strontium manganese phosphide (SrMnP) (space group P4/nmm), Re_Mn, 1 in 8 / SevenNet-0 (machine-learned potential) / ΔE_sub: 0.7 eV
intermetallic Nb2ZnAl3 (space group P63/mmc), Ni_Zn, 1 in 6 / HSE06 hybrid DFT / electronic DOS in a window of about ±0.4 eV centered on the Fermi energy: 0.266 states/eV per atom
InGa3S4 (space group R3m), neutral S vacancy (site 2 of 4), 32-atom cell, from the pure elements / r2SCAN+D3(BJ) / defect formation enthalpy ΔHf: 2.2 eV
In2SSe (space group P3m1), Te_Se (site 2 of 3), 1 in 9 / PET-OMat-S (machine-learned potential) (remark: doubtful: it includes the strain energy of another functional's geometry) / ΔE_sub: 0.5 eV
intermetallic Ti4TaAl5 (space group P4/mmm), Ga_Al (site 2 of 3), 1 in 20 / r2SCAN meta-GGA / ΔE_sub: 0.0 eV
intermetallic Pd3In (space group Pm-3m), Mo_In, 1 in 8 / DFT (PBEsol) / electronic DOS in a window of about ±0.4 eV centered on the Fermi energy: 0.618 states/eV per atom
manganese selenide (MnSe) (space group Pmm2), Ag_Mn (7-fold site), 1 in 12 / HSE06 hybrid DFT (remark: doubtful: it includes the strain energy of another functional's geometry) / ΔE_sub: 2.1 eV
indium gallium aluminum arsenide (In3Ga2Al2As7) (space group I-4m2) / HSE06 hybrid DFT / calculated widest gap in the density of states around EF: 1.164 eV / calculated energy separation between the highest filled and lowest empty states: 1.164 eV
cuprite Cu2O, Pt_Cu, 1 in 16 / DFT (PBEsol) / calculated widest gap in the density of states around EF: 0.329 eV / calculated energy separation between the highest filled and lowest empty states: 0.000 eV [observed: undoped Cu2O (Pn-3m): band gap = 2.17 eV (0 K, direct)]
Cu2Ge3O8 (space group C2/m), (110) facet, 9.7 Å film / r2SCAN meta-GGA (remark: not the ground state) / ionization potential (IP): 6.7 eV
MgS3Te2Zn4 (space group R3m), (11-20) facet, 4.0 Å film / r2SCAN meta-GGA / electron affinity: 2.8 eV
BiSbSe2Te (space group P21/m) / rVV10 (remark: doubtful: the gap is so narrow that the bands may be inverted) / directional harmonic mean hole mass ⟨1/mh*⟩⁻¹: 0.152 m_e